1. amorphous indium gallium zinc oxide with an atomic ratio of In:Ga:Zn = 4:1:1, In atom (neighbours O at 2.11, 2.13, 2.15, 2.15 and 2.19 Å; H at 1.95 Å; nearest metal In at 2.98 Å; 1.95 Å from the defect) at an O vacancy holding two H (charge +2; as one H on metal and a hydroxyl; the missing O was bonded to 4 In; nearest metals In at 2.1 Å, In at 2.3 Å, In at 2.5 Å, In at 2.6 Å and Ga at 3.3 Å): r2SCAN ΔSCF (remark: not checked against measurements; a learned potential made the glass; without the cell's charged background, about 0.2 eV higher per unit of positive charge) In 3d chemical shift in binding energy, referenced to the average of all In sites in the defect-free film 0.19 eV
2. hexagonal La₂O₃(0001) hydroxylated to 10.0 OH groups/nm², Zr atom (in C7H12NOZr; bonded to O, N and 5 C, and to 3 O of the surface) of the adsorbed product of the step O-Zr(C5H5)(NMe2)2* + H2O → O-Zr(C5H5)(NMe2)(OH)* + HNMe2 (earlier: ZrCp(NMe2)3 binds at O-H and loses NMe2 as HNMe2), coverage 0.83 × 10¹⁴ cm⁻²: r2SCAN ΔSCF on r2SCAN+rVV10 geometries (remark: its lab check passed, but had no case like this; one of several forms of this termination; the surface is metastable, as it has a lower form; its calibration, in a metal, may not carry over; the product may have lower forms; a little less sure, as it converged slowly; less sure for a transition metal in a compound) Zr 3d5/2 BE (vs. E_vac of the adsorbate-free surface, one-point calibration to experiment) 184.70 eV
3. As transport along the Σ11 (113)/[11̄0] symmetric tilt grain boundary in face-centred cubic Ir: DFT (r2SCAN) (remark: this method missed its lab check; may depend on the cell's width) Q = E_f + Em along [332̄] (E_f = 0 if no defect must form) 3.17 eV, minimum activation energy over directions, referenced to bulk diffusion -0.42 eV, Qgb − Qv + E_seg (minimum over directions, E_seg < 0 for segregation) -1.27 eV
4. alpha-Al2O3 (space group R-3c), Hf on Al's site next to a vacancy of O, charge -3, atom: O with 2 Al at 1.74 to 1.80 Å and 1 Hf at 2.17 Å, 2.2 Å from the defect: PBEsol ΔSCF on r2SCAN geometries (remark: such values missed their lab check) O 1s XPS chemical shift relative to the defect-free host -2.34 eV
5. Si vacancy near the interface between SiO₂ and relaxed Si₀.₇₅Ge₀.₂₅(001), Si₀.₇₅Ge₀.₂₅ side of interface 1, d = 7.9 Å, NN = 1 Ge + 3 Si: DFT (r2SCAN) (remark: one site in one model; a nearby site is lower; a lower state of another sort isn't counted; the defect moves or rebonds away from this site; the same calculation in HSE06 missed its lab check) effective U for charge state -2 0.65 eV
6. ruthenium (space group P6_3/mmc), Cu-F pair (Cu on Ru's site and F off-centre on a vacant Ru site), separated by 3.44 Å, their lattice sites by 3.79 Å, 2 host atoms adjacent to both, 3 Ru around F, 96-site supercell: RPBE on rescaled r2SCAN geometries (remark: the same calculation in r2SCAN missed its lab check on indium's pairs in Cu and Ag; may include binding to the vacancy beside F) E_bind (> 0 attractive, < 0 repulsive) -0.002 eV
7. gaseous LaCl3(thf)⁻, doublet, anion of: trichloro(tetrahydrofuran)lanthanum: ωB97X-D3(BJ) charge on the La atom from Hirshfeld population analysis (HPA) 0.20 e, min. signed Hirshfeld charge on one Cl atom -0.43 e, most positive chlorine Hirshfeld atomic charge -0.40 e, q_Hirshfeld(thf) 0.03 e, Hirshfeld ρs(La) 0.88, Hirshfeld spin population on each Cl atom 0.01
8. Re at the Cu(111)/3C-SiC(111) coincidence interface with Si-terminated SiC, 1 solute per 0.72 nm², 13:9 surface unit cell match, twist angle 13.9°, SiC strain -1.4% and -1.4%: DFT (PBEsol) (remark: the same calculation in r2SCAN missed its lab check; an idealized interface, with no sites tried inside the SiC; the conductor would break within itself first) change in Griffith work of interfacial separation per solute atom (Rice-Wang, negative if embrittling), solute on the copper fracture surface 1.10 eV
9. c-In₂O₃, oxygen–hydrogen complex (Oᵢ–Hᵢ), net magnetization 1 μB (q = +2), 0 μB (q = +1), metastable geometry for q = +2: DD-r2SCAN + one-dimensional multiphonon theory with HSE06 coupling (remark: the pair isn't bound at some charges; other routes probably dominate; such values missed their lab check badly, and real capture can be far faster) direct non-radiative multiphonon capture cross-section for electrons at 300 K, defect initially in charge state +2 4.1e-19 cm²
10. thermal ALD of Ni2Al3 on Al-terminated Ni2Al3(10-11) from Ni(iPr-amd)2, then Al(CH3)2Cl, then H2, doses: 10 Pa for 2 s then 100 Pa for 10 s then 100 Pa for 10 s, with 5 s purges, iPr-amd: N,N'-diisopropylacetamidinate: a mean-field microkinetic model on r2SCAN+rVV10//rev-vdW-DF2 (worse than guessing on published processes) (remark: this model missed its lab check; the precursor already loosens a ligand as it lands; the model has no sink for the precursor's carbon, so any that stays limits growth; saturation is unsure, as dense layers rebuild the surface; no growth of Ni2Al3, with solid AlN favoured; that may be false, as this functional puts deposition too far uphill) net areal density of Al atoms added per cycle at 100 °C 0.00 atoms/nm², net areal density of Ni atoms added per cycle at 100 °C 0.0098 atoms/nm², net areal density of Al atoms added per cycle at 200 °C 0.016 atoms/nm², net areal density of Ni atoms added per cycle at 200 °C 0.0055 atoms/nm²
11. a-SiO₂ (4.1 OH/nm²), reaction (O)2AlCl* + H2O → (O)2Al(OH)* + HCl (co-reactant's ligand exchange; following O-H* + AlCl3 → O-AlCl2* + HCl and then O-H* + O-AlCl2* → (O)2AlCl* + HCl; the grafted Al is bonded to two O and one OH of the surface), 1.45 nm² surface cell: RPBE//r2SCAN+rVV10 (remark: r2SCAN+rVV10 missed its lab check on barriers; a lower path may exist; no saddle was found; one patch of a glass that a learned potential made) activation energy from the adsorbed state 0.94 eV, effective activation barrier E_eff (maximum height of any state above any preceding state, desorption included) 1.00 eV
12. the gas-phase protolysis AlH2(C2H5) + H2 → AlH3 + C2H6: ωB97X-D3(BJ) entropy of activation at 298 K with respect to the free reactants (singlet channel, 1 bar standard state) -121.1 J/(mol K), ΔZPE‡ (singlet, relative to separated reactants) 14.7 kJ mol⁻¹
13. amorphous indium gallium zinc oxide with an atomic ratio of In:Ga:Zn = 1:4:1, Zn atom (bonded to 4 O; to 5 O without the defect; 2.71 Å from the defect) at an O vacancy holding one H (charge +1; as H on metal; the missing O was bonded to 2 Ga and 1 Zn; nearest metals Ga at 1.7 Å, Ga at 2.2 Å, Zn at 2.7 Å, Ga at 2.9 Å and Ga at 3.5 Å): DFT (r2SCAN) (remark: not checked against measurements; a learned potential made the glass; without the cell's charged background, about 0.2 eV higher per unit of positive charge; with the core hole its sign may differ) initial-state Zn 1s core-level binding energy shift relative to the Zn average in the defect-free film 0.60 eV, initial-state Zn 1s core-level shift (CLS) from the same atom's binding energy in the pristine structure 0.91 eV
14. Ia-3 phase of In₂O₃ with cerium incorporated at 3.12% of its indium sites (9.5×10²⁰ dopants per cm³), periodic supercell, dopant charge state q = 0, site next to 6 O, undoped r2SCAN cell parameters, site point group 2, SOC not included: LAK on r2SCAN geometries (remark: the same calculation in HSE06 missed its lab check; another form is close in energy, and other methods may prefer it; dopant states pin the Fermi level, so the carrier count is an estimate) rigid-band blue shift of the absorption edge of the undoped host at the same electron density 0.673 eV, optical mass for the same number of electrons added to the frozen bands of the undoped host 0.313 m₀, unscreened ħω_p (undoped host, rigid bands, same electron concentration) 1.21 eV
15. ALD surface step CH₃CH₂OH* + I* → CH₃CH₂O* + HI* on Mo(110) with 5.3 nm⁻² of preadsorbed I, 1.12 nm² surface supercell: r2SCAN+rVV10//rev-vdW-DF2 (remark: not checked against measurements; the layer rearranges into a higher form than its reference, and a lower one may exist) ΔEr (each adsorbed species calculated separately) 0.89 eV
16. 2H-MoTe₂ (space group #194), lanthanum-for-molybdenum substitution: hybrid DFT (HSE06) (remark: the carriers may be the host's own; less sure for a partly filled d or f shell; not checked against measurements) (-/0) defect level above the top of the valence band 0.42 eV, (-/0) defect level below the bottom of the conduction band 0.79 eV, (2-/-) defect level above the top of the valence band 0.73 eV, (2-/-) defect level below the bottom of the conduction band 0.48 eV